## ordered InP0.5As0.5 (Pmn21)
PBEsol results
lattice constant a: 4.222 Å
lattice constant b: 7.310 Å
lattice constant c: 6.924 Å
density: 5.215 g/cm³
mean distance to the nearest neighbour: 2.566 Å
mean distance from In to its 4 nearest neighbours: 2.590 Å